## LuPdGa (Pnma), r2SCAN structure, axes b < a < c
r2SCAN + spin-orbit coupling results
product ρλ of resistivity and mean free path (constant mean free path, along a): 11.1 ×10⁻¹⁶ Ω m²
product ρλ of resistivity and mean free path (constant mean free path, along b): 12.4 ×10⁻¹⁶ Ω m²
product ρλ of resistivity and mean free path (constant mean free path, along c): 23.6 ×10⁻¹⁶ Ω m²
product ρλ of resistivity and mean free path (constant mean free path, from the conductivity's mean over directions): 14.1 ×10⁻¹⁶ Ω m²

## BaNiSn3 (I4mm), r2SCAN structure
PBEsol results
product ρλ of resistivity and mean free path (constant mean free path, along a): 17.6 ×10⁻¹⁶ Ω m²
product ρλ of resistivity and mean free path (constant mean free path, along c): 24.9 ×10⁻¹⁶ Ω m²
product ρλ of resistivity and mean free path (constant mean free path, from the conductivity's mean over directions): 19.5 ×10⁻¹⁶ Ω m²